| crystal | symmetry | method | valence-band separation E<sub>v1</sub> − E<sub>v2</sub> [eV] |
|---|---|---|---|
| cubic Na<sub>3</sub>SbSe<sub>3</sub> | P2<sub>1</sub>3, No. 198 | r2SCAN+rVV10 | 0.00 |
| monoclinic C<sub>6</sub>H<sub>15</sub>N<sub>3</sub>O<sub>9</sub> | P2<sub>1</sub>, No. 4 | r2SCAN+rVV10 | 0.00 |
| rhombohedral Cs<sub>6</sub>SnCl<sub>8</sub> (cesium tin chloride) | R-3, No. 148 | r2SCAN+rVV10 | 1.17 |
| rhombohedral ScInF6 | No. 148 | DFT-r2SCAN | 0.00 |
| monoclinic PbGa<sub>2</sub>Br<sub>8</sub> (lead gallium bromide) | C2/m, No. 12 | r2SCAN+rVV10 | 0.06 |
| tetragonal BaRb<sub>2</sub>P<sub>4</sub>O<sub>12</sub> | I-4, No. 82 | DFT-r2SCAN | 0.00 |
| Sm2SiO4Te | Pbcm | DFT-r2SCAN | 0.00 |
| triclinic C<sub>12</sub>H<sub>13</sub>N<sub>3</sub>S | P-1, No. 2 | r2SCAN+rVV10 | 0.03 |
| trigonal CsInSnBr<sub>6</sub> (cesium indium tin bromide) | P312, No. 149 | r2SCAN+rVV10 | 1.13 |
| LaTaN3 | P1 | DFT-r2SCAN | 0.31 |
| tetragonal K<sub>4</sub>InI<sub>5</sub> (potassium indium iodide) | I4/mmm, No. 139 | r2SCAN+rVV10 | 1.82 |
| orthorhombic K<sub>2</sub>HgF<sub>4</sub> (potassium mercury fluoride) | Fdd2, No. 43 | DFT-r2SCAN | 0.00 |